## RhZnSb (F-43m), (110) surface, 12.8 Å film
r2SCAN meta-GGA results
WF: 4.60 eV

## Nb2MoGa2 (P4/mbm), (101) surface, 9.3 Å film
HISS results
WF: 4.01 eV

## HfTiNbSi6 (#44), (110) surface plane, film thickness 4.6 Å
GGA-PBEsol results
WF: 4.07 eV

## SrPdSb, (11-20)-oriented film, film thickness ~9 Å, plane indexed on the ordered lattice
BLYP results
WF: 3.26 eV